{"formula": "Ag2B2S3Se", "sg": "C2, no. 5", "case": "C2 order with 54% unlike pairs", "xc": "PET-OMat-S+D3(BJ) (machine-learned potential)", "remark": "doubtful: a label or description may not fit the structure that was computed", "relative energy vs. the C2 ordering with 46% heteroatomic pairs [meV/atom]": 0.077}